According to DD-PBE0 on HSE06 geometries, the (C_{O} + Ti_{Hf}) complex in HfO2 (Pca2_1, no. 29) (defect charge -1, S = 1/2, O position (3 × Hf, d_avg = 2.10 Å), ~C1 point symmetry) (remark: this charge is never the stable one; the electron may be partly the host's own) has a sum of C atomic spin populations of 0.67 electrons, a sum of Hf atomic spin populations of 0.03 electrons, a sum of O atomic spin populations of 0.20 electrons and a sum of Ti atomic spin populations of 0.10 electrons.
At the PBEsol on HSE06 geometries level, the point defect Pt_{Si} in beta-SiC (3C, q = 0, S = 1, approx. Cs point group) (remark: the ground state is unsure) shows a sum of C atomic spin populations of 1.05 electrons, a sum of Pt atomic spin populations of 0.42 electrons and a sum of Si atomic spin populations of 0.53 electrons.
According to hybrid DFT (HSE06), the (Mg_{C} + Si_{C}) complex in diamond (C) (Q = +1, S = 1/2, point group ~Cs) (remark: probably depends on the cell's size) has a sum of C atomic spin populations of 0.98 electrons, a sum of Mg atomic spin populations of 0.02 electrons and a sum of Si atomic spin populations of 0.00 electrons.